Calculated properties

Crystal & Space group & Case & Method & Band gap calculated within the local density approximation [eV] & measured \\
\hline
Ti3ZnN & Cmcm & compare: mixture & LDA & 0.00 & - \\
BeGeP2 & I-42d & compare: mixture & LDA & 0.68 & - \\
Ta4AlC3 MAX phase & - & compare: mixture & LDA & 0.00 & band gap 0 eV (β, metallic, no gap) \\
Ca2Ir2O7 & Fd-3m & compare: mixture & LDA & 0.00 & - \\
Sc2Ni12P7 & P-6 & compare: mixture & LDA & 0.00 & - \\